Within GGA-PBEsol, GeSi2 (space group P-1, No. 2) is found to have a cell volume per atom of 20.8 Å³ per atom.
A two-dimensional (2D) nanosheet of BiSbI2Br4 was studied in GGA-PBEsol, where its E_vac − E_VBM equals 6.50 eV.
OsFeNi2B4 (space group Pm, No. 6) was studied in PET-OMat-S (machine-learned potential), where its cell volume per atom equals 8.6 Å³ per atom.
HfPdSi (space group Pnma, No. 62) was studied in PET-OMat-S (machine-learned potential), where its enthalpy of formation equals -0.94 eV/atom.
Within DFT-LDA, TaMoS4 (space group Pmmn, No. 59) is found to have a K_0 of 67 GPa.
A neutral Cd monovacancy (V_Cd) (site 1 of 2) in ordered CdTe0.75Se0.25 (space group R3m, No. 160) (biaxial ε_∥ = -3% on (111), 32 atoms/cell) was studied in DFT-LDA, where its theoretical largest energy gap near the Fermi level equals 0.448 eV and its theoretical energy gap between occupied and unoccupied states equals 0.000 eV.
In at the Ge position (In_Ge) (next to 3 Ge and 1 Si) in ordered Ge0.4Si0.6 (space group C2/m, No. 12) (substitution level 1/12) was studied in r²SCAN, where its ΔE_sub equals 0.91 eV.
Pb substituting for Bi in a sheet of BiOBr (1 in 8) was studied in GGA-PBEsol, where its lattice parameter a equals 3.890 angstrom, its vertical height h between the lowest and highest atoms equals 5.697 angstrom, its ⟨d⟩ from the doped site to its 4 NNs equals 2.385 angstrom and its relative variation of the area per atom equals -0.089 %.
Within vdW-DF-cx, a (100) slab of MgPbO2 (space group P4/nmm, No. 129) (8.0 Å thick layer) (remark: doubtful: it includes the strain energy of another functional's geometry) is found to have an E_surf of 1.12 J m⁻².
ordered Ga1.5Al0.5O3 (space group Cm, No. 8) was studied in GGA-PBE, where its lattice parameter a equals 12.31 angstrom, its unit-cell edge length b equals 3.040 angstrom and its c lattice constant equals 5.839 angstrom.
Within PBEsol+D3(BJ), the (100) surface of KCuS2 (space group Cmcm) (5.4 Å film) (remark: doubtful: it includes the strain energy of another functional's geometry) is found to have an E_surf of 0.38 J m⁻².
scheelite-type strontium tungstate was studied in SCAN, where its theoretical largest energy gap near the Fermi level equals 4.876 eV and its theoretical energy gap between occupied and unoccupied states equals 4.876 eV.
A (11-20) slab of AgAl (space group P-6m2, No. 187) (7.3 Å thick layer) was studied in WC, where its theoretical E_gap equals 0.00 eV.
Within GGA-PBEsol, the (11-20) surface of AlCu (space group P-6m2) (6.9 Å film) is found to have an E_surf of 1.28 J m⁻².
Within GGA-PBEsol, a neutral Zn-on-Mg antisite defect (Zn_Mg) (site 2 of 2) in MgCdZnO3 (space group P3m1, No. 156) (supercell of 36 atoms) is found to have an average outward breathing displacement of the defect's nearest neighbours of 0.006 angstrom and a maximum host-atom displacement Δr_max of 0.031 angstrom.
Within AM05, the (001) surface of FeCo3 (space group C2/c) (4.0 Å film) is found to have a theoretical E_gap of 0.00 eV.
A film with its surfaces parallel to the (001) planes of PbSe (lead selenide) (roughly 9 Å in thickness, outermost Pb sites occupied by Ba) was studied in HSE, where its theoretical direct gap E_g,dir equals 1.840 eV.
Pb at the In position (Pb_In) in InGaMgO4 (space group R3m, No. 160) (substitution level 1/4) was studied in PBE+D3(BJ) (remark: doubtful: it includes the strain energy of another functional's geometry), where its ΔE_sub equals 2.17 eV.
YBiSe2 (space group P4/mmm) was studied in GGA-PBEsol, where its theoretical E_gap equals 0.00 eV.
Within GGA-PBEsol, a neutral Ni monovacancy (V_Ni) in pyrite-type nickel disulfide (space group Pa-3, No. 205) (24-atom cell, Ni-rich growth conditions) is found to have an E_f of 1.06 eV.
Within PW91, W6Mo (space group R-3) is found to have an electronic DOS in a window of about ±0.2 eV centered on the Fermi energy of 0.461 states/eV per atom.
Within PET-MAD-S 1.6 (machine-learned potential), ordered Sn0.5Ge0.5ScSbS4 (space group C222, No. 21) is found to have a cell volume per atom of 22.6 Å³ per atom.
Within PBE+D3(BJ), a two-dimensional (2D) nanosheet of HfSnS3Se (space group Cm, No. 8) (1-layer) is found to have an enthalpy of formation of -0.92 eV/atom.
A (010) slab of Nb2W3 (space group Fmmm, No. 69) (9.0 Å thick layer) was studied in GGA-PBEsol, where its E_vac − E_F equals 4.69 eV.